DFT results

Crystal & Space group & Functional & Remark & Computed band gap [eV] & experiment \\
\hline
rubidium tantalum fluoride RbTaF6 & Fm-3m & DFT-HSE06 & - & 8.81 & - \\
Cu2AlBS4 & Pc & DFT-HSE06 & - & 3.29 & - \\
La3Cu3Sb4 & I-43d & DFT-r2SCAN & - & 0.42 & - \\
Au2Sn4P3 & R-3m & DFT-r2SCAN & - & 0.00 & - \\
lithium indium aluminum fluoride Li2InAlF6 & P6_3 & DFT-r2SCAN & - & 4.21 & - \\
K2Sm3H3S4 & P-3m1 & DFT-HSE06 & 4f levels left out & 2.08 & - \\
potassium sulfide K2S2 & P-62m & DFT-HSE06 & - & 2.57 & - \\
brannerite CeTi2O6 & - & DFT-PBE & - & 1.90 & band gap = 2.7 eV \\
tetragonal BaTiO3 & P4mm & DFT-HSE06 & - & 3.31 & band gap = 3.2 eV (tetragonal) \\
Be2As2O7 & P-3 & DFT-HSE06 & - & 6.04 & - \\
thallium tin fluoride Tl2SnF6 & P-3m1 & DD-RSH-CAM with spin-orbit coupling & - & 7.01 & - \\
cesium mercury iodide Cs2HgI4 & Pnma & r²SCAN+rVV10 & - & 2.34 & - \\
Be3HCl5 & C2/m & DFT-HSE06 & - & 7.48 & - \\
KHAs2O6 & P1 & DFT-HSE06 & - & 5.41 & - \\
BeCO3·H2O & Pc & DFT-HSE06 & - & 7.00 & - \\
CsPbBiF6 & Cmcm & DFT-r2SCAN & - & 4.35 & - \\
Na2PbCdO4 & C2/m & DFT-HSE06 & - & 2.03 & - \\
TlBaO2Br & Cmcm & an optimally tuned hybrid with spin-orbit coupling & - & 1.58 & - \\
sodium sulfide Na2S & P4_2/mnm & DFT-r2SCAN & - & 2.35 & - \\
scandium zirconium telluride Sc8ZrTe & Cmc2_1 & DFT-PBEsol & - & 0.00 & - \\
intermetallic Na2AuBi & Cmcm & DFT-HSE06 & - & 0.64 & - \\
rubidium sodium iron oxide RbNaFe2O4 & C222_1 & DFT-PBE & - & 1.55 & - \\
LuOCl & R-3m & DFT-PBE & - & 4.60 & - \\
NiAs-type MgTe & P6_3/mmc & DFT-HSE06 & - & 1.50 & MgTe (phase not stated): band gap = 3.5 eV (approximate) \\